We ran r2SCAN0 on Ag2Al2S2TeSe [P1] (P1 chemical order, 58% hetero-pairs) and found that its calculated band gap is 2.13 eV.

We ran hybrid DFT (HSE06) on WNi7 [P-6m2] (remark: doubtful: a missing or small moment may come from starting with too little spin, or none) and found that its lowest zone-center optical phonon frequency (negative if imaginary) is 94.58 cm-1.

When Ba2IrPtSe6 [Fm-3m] is calculated with hybrid DFT (HSE06) (remark: doubtful: it includes the strain energy of another functional's geometry), the formation energy is -0.69 eV/atom.

When Mo3Ir2Cu3 [R32] is calculated with r2SCAN+rVV10, the electronic density of states near the Fermi level (within about 0.2 eV) is 0.678 states/eV per atom.

When Mg2ZnHg3O6 [C2/m] is calculated with DFT (PBEsol), the calculated density is 8.447 g/cm³, the ⟨dNN⟩ is 2.009 Å, the unit-cell edge length a is 5.539 Å, the unit-cell parameter b is 9.592 Å, the cell parameter along the c axis is 6.284 Å and the β angle of the conventional unit cell is 107.1 degrees.

When TaVPd [P4mm] (at a pressure of 4.5 GPa) is calculated with SG4, the volume is 14.8 Å^3/atom.

We ran hybrid DFT (HSE06) on Ti3Pt2Ni [P21/m] (remark: doubtful: it relaxed to a cell whose proportions differ from the given one's by over 8%) and found that its volume is 15.1 Å^3/atom.

When MnBPb [P21/m] (spins parallel) is calculated with AM05, the net spin moment is 0.73 μB/atom.

We ran DFT (LDA) on RbCrSe2 [R-3m] (spins up-down-up-down) and found that its highest spin moment of any atom is 2.746 Bohr magnetons and its E − E(FM start) is 63.02 meV per Cr atom.

When Cs2LaYO4 [P2/m] is calculated with HSE06+BSE, the power reflection coefficient at 589 nm is 11.35 % and the real part of the complex refractive index at 589 nm is 2.016.

We ran HSEsol on Cu2NiSnO4 [P2/m] (up-up-down-down magnetic structure) and found that its highest spin moment of any atom is 1.692 Bohr magnetons and its energy measured from the state obtained with initially parallel spins is -1.678 meV per Ni atom.

We ran OFR2 on C6H9N3S2 [P21] (+3% biaxial strain in the (001) plane, other dimensions held) and found that its me* is 2.09 m_0.

We ran r2SCAN+D3(BJ) on Xe (xenon) [P63/mmc] (at a pressure of 4.5 GPa) and found that its hole eff. mass (directional harmonic avg.) is 0.897 m_0.

When SrPbHgO2Cl2 [Cm] is calculated with DFT (PBEsol), the bulk elastic modulus is 44 GPa.

We ran PET-MAD-S 1.6 (machine-learned potential) on HfTi3Ge4 [Pmmm] (remark: without LO-TO splitting) and found that its top zone-centre optical mode is 304 cm-1.

We ran PBEsol+D3 on Cu2SnAs2 [I-42d] and found that its electronic density of states near the Fermi level (within about 0.2 eV) is 0.082 states/eV per atom.

When Sc3Pt [Cmcm] is calculated with DFT (PBEsol), the electronic density of states near the Fermi level (within about 0.2 eV) is 1.468 states/eV per atom.

We ran DFT (PBEsol) on Na2MgZrSeS3 [Pm] and found that its calculated density is 3.407 g/cm³, its ⟨dNN⟩ is 2.640 Å, its unit-cell edge length a is 6.525 Å, its unit-cell parameter b is 3.789 Å, its cell parameter along the c axis is 6.986 Å and its β angle of the conventional unit cell is 108.2 degrees.

We ran DFT (PBEsol) on rock-salt magnesium selenide (at a pressure of 2 GPa) and found that its volume is 19.6 Å^3/atom.

When Mn2Co4AlGe [P4/mmm] is calculated with WC, the electronic density of states near the Fermi level (within about 0.2 eV) is 0.409 states/eV per atom, the electron spin polarization in an energy window around EF is 93.65 % and the highest spin moment of any atom is 2.766 Bohr magnetons.

When RbMgAgTe2 [I-4m2] is calculated with hybrid DFT (HSE06), the me* is 0.19 m_0.

When KAgCl3 [R-3c] (initial structure: R-3c) is calculated with vdW-DF-C09, the formation energy is -1.29 eV/atom.

When PbSe [R3m] is calculated with DFT (PBEsol), the C44 is 8.89 GPa.

When FeRhPtNi [Pmmm] is calculated with WC, the calculated band gap is 0.00 eV.